DFT results

Crystal & Space group & Functional & Result \\
\hline
NiTiB$_{6}$N$_{6}$F$_{6}$ & P312 & r2SCAN+rVV10 & density 3.04 g/cc; energy relative to competing phases 40 meV atom⁻¹; crystal binding energy relative to isolated atoms 6.16 eV/atom \\
indium monobismuthide & F-43m & r2SCAN+rVV10 & density 7.10 g/cc; energy relative to competing phases -39 meV atom⁻¹; crystal binding energy relative to isolated atoms 2.64 eV/atom; DOS at the Fermi level 0.02 per eV per atom \\
CrGe$_{4}$ & Pmma & r²SCAN & density 5.46 g/cc; energy relative to competing phases 57 meV atom⁻¹; crystal binding energy relative to isolated atoms 3.75 eV/atom; DOS at the Fermi level 0.11 per eV per atom \\
Cu$_{2}$AuGe & Pmma & r²SCAN & density 10.64 g/cc; energy relative to competing phases 39 meV atom⁻¹; crystal binding energy relative to isolated atoms 3.77 eV/atom; DOS at the Fermi level 0.25 per eV per atom \\